Computed values

We ran PBEsol + Boltzmann transport with a constant mean free path on orthorhombic chromium tetraboride [Immm] (r2SCAN-relaxed structure, a < b < c) (remark: the same calculation in r2SCAN missed its lab check; the lattice has imaginary phonons at 295 K in one or more functionals; so anisotropic that a polycrystal's value can lie far from the mean) and found that its 295 K Hall concentration (unsigned, from the mean Hall coefficient) is 1.19 ×10²² cm⁻³ and its Hall mobility per nm of mean free path at 295 K is 1.56 cm²/(V s).

When hexagonal Mg$_3$Hg [P6$_3$/mmc] (r2SCAN-optimized geometry) is calculated with PBEsol + Boltzmann transport with a constant mean free path (remark: the same calculation in r2SCAN missed its lab check), the 295 K Hall concentration (unsigned, from the mean Hall coefficient) is 1.81 ×10²² cm⁻³ and the Hall mobility per nm of mean free path at 295 K is 2.00 cm²/(V s).

When ScPt2In [Fm-3m] (r2SCAN structure) is calculated with HSE06 + Boltzmann transport with a constant mean free path (remark: the same calculation in r2SCAN missed its lab check; the lattice has imaginary phonons at 295 K in one or more functionals), the 295 K Hall concentration (unsigned, from the mean Hall coefficient) is 5.89 ×10²² cm⁻³ and the Hall mobility per nm of mean free path at 295 K is 1.06 cm²/(V s).

We ran LAK + Boltzmann transport with a constant mean free path on orthorhombic LaAl [Cmcm] (r2SCAN-optimized geometry, lattice parameters a > b > c) (remark: the same calculation in r2SCAN missed its lab check; so anisotropic that a polycrystal's value can lie far from the mean) and found that its 295 K Hall concentration (unsigned, from the mean Hall coefficient) is 1.52 ×10²² cm⁻³ and its Hall mobility per nm of mean free path at 295 K is 1.09 cm²/(V s).